First-principles data

| compound | system | theory | remark | thermochemical threshold at 0 K [eV] |
|---|---|---|---|---|
| the gas-phase dissociative electron attachment e⁻ + HfCl3(OPh) → HfCl3⁻ + OPh | - | PBE0-D3(BJ)//ωB97X-D3(BJ) | not checked against measurements | 3.28 |
| gas-phase ion-pair formation e⁻ + InCl2(NEt2) → InCl(NEt2)⁺ + Cl⁻ + e⁻ | - | PBE0-D3(BJ)//ωB97X-D3(BJ) | not checked against measurements | 6.99 |
| the gas-phase dissociative ionization e⁻ + SiH2BrI → SiHBrI⁺ + H + 2 e⁻ | - | ωB97M-V//ωB97X-D3(BJ) | not checked against measurements | 11.20 |
| neutral loss of OH on electron ionization of gaseous Ga(OH)3 (products: Ga(OH)2⁺ + OH + 2 e⁻) | - | PBE0-D3(BJ)//ωB97X-D3(BJ) | not checked against measurements | 11.97 |
| gas-phase dissociative ionization e⁻ + Mo(O)MeCl → MoMeCl + O⁺ + 2 e⁻ | - | PBE0-D3(BJ)//ωB97X-D3(BJ) | not checked against measurements | 20.26 |
| gas-phase dissociative electron attachment e⁻ + Li(allyl) → Li⁻ + allyl | - | B2GP-PLYP-D3(BJ)//ωB97X-D3(BJ) | not checked against measurements | 1.69 |
| gas-phase dissociative ionization e⁻ + Sn(tBu)(NMe2) → Sn(NMe2) + tBu⁺ + 2 e⁻ | - | PBE0-D3(BJ)//ωB97X-D3(BJ) | not checked against measurements | 8.51 |
| the gas-phase dissociative ionization e⁻ + SnMe(NH2)2 → SnMe(NH2)⁺ + NH2 + 2 e⁻ | - | ωB97M-V//ωB97X-D3(BJ) | not checked against measurements | 9.61 |
| gas-phase dissociative ionization e⁻ + V(NMe2)2 → V(NMe2) + NMe2⁺ + 2 e⁻ | - | ωB97M-V//ωB97X-D3(BJ) | not checked against measurements; a ground state's spin is unsure; the ion is taken intact, though it has a lower isomer | 11.98 |
| the gas-phase dissociative ionization e⁻ + AsFCl2 → AsFCl + Cl⁺ + 2 e⁻ | - | ωB97M-V//ωB97X-D3(BJ) | not checked against measurements | 16.29 |
| gas-phase dissociative electron attachment e⁻ + BMe(NH3) → B(NH3)⁻ (as loosely held pieces) + CH3 | - | PBE0-D3(BJ)//ωB97X-D3(BJ) | not checked against measurements | 0.22 |
| electron ionization of gaseous ZnBr with loss of a neutral bromine atom to leave Zn⁺ + 2e⁻ | - | ωB97M-V//ωB97X-D3(BJ) | not checked against measurements | 10.98 |
| electron-impact fragmentation of TeOBr2 gas into the cation TeOBr⁺ and the atomic anion Br⁻ | - | ωB97M-V//ωB97X-D3(BJ) | not checked against measurements | 7.78 |
| H⁺ fragment ion production via e⁻ + AlH2(AsH3) → AlH(AsH3) + H⁺ + 2e⁻ in the gas phase | - | ωB97M-V//ωB97X-D3(BJ) | not checked against measurements | 15.61 |
| the gas-phase dissociative electron attachment e⁻ + Co(CO)(NO)(SMe2) → Co(NO)(SMe2)⁻ + CO | - | ωB97M-V//ωB97X-D3(BJ) | not checked against measurements; spin-contaminated | 1.24 |
| gas-phase dissociative electron attachment e⁻ + B(tBu)Cl2 → BCl2 + tBu⁻ | - | ωB97M-V//ωB97X-D3(BJ) | not checked against measurements | 4.33 |
| gas-phase dissociative electron attachment e⁻ + MoO2Cl(NEt2) → MoO2(NEt2) + Cl⁻ | - | r2SCAN-D4//ωB97X-D3(BJ) | not checked against measurements | 0.91 |
| the gas-phase dissociative ionization e⁻ + SnCl3(OPh) → SnCl2(OPh)⁺ (rearranged) + Cl + 2 e⁻ | - | ωB97M-V//ωB97X-D3(BJ) | not checked against measurements | 10.82 |
| gas-phase dissociative ionization e⁻ + WOCl4(NHMe2) → WCl4(NHMe2)⁺ + O + 2 e⁻ | - | ωB97M-V//ωB97X-D3(BJ) | not checked against measurements | 13.07 |
| gas-phase dissociative electron attachment e⁻ + TeMeBr → TeBr + CH3⁻ | - | B2GP-PLYP-D3(BJ)//ωB97X-D3(BJ) | not checked against measurements | 2.18 |
| electron-attachment-induced cleavage of vapor-phase SiH2(NH2)2 into neutral SiH(NH2)2 and the atomic hydrogen anion | - | B2GP-PLYP-D3(BJ)//ωB97X-D3(BJ) | not checked against measurements | 3.37 |
| electron-attachment-induced fragmentation of vapor-phase TaFCl3 into TaCl3⁻ and neutral F | - | ωB97M-V//ωB97X-D3(BJ) | not checked against measurements; a ground state's spin is unsure | 4.53 |
| Br⁺ fragment ion production via e⁻ + SiBr2I2 → SiBrI2 + Br⁺ + 2e⁻ in the gas phase | - | PBE0-D3(BJ)//ωB97X-D3(BJ) | not checked against measurements | 15.31 |
| dissociative electron ionisation of an isolated NH2OH molecule into H2NO⁺, atomic hydrogen and 2 outgoing electrons | parent molecule: hydroxylamine | r2SCAN-D4//ωB97X-D3(BJ) | - | 12.34 |